- B8 AlAs, Sb substituting for As, 1 in 18: HSE06 (remark: doubtful) electronic DOS in a window of about ±0.4 eV centered on the Fermi energy 0.154 states/eV per atom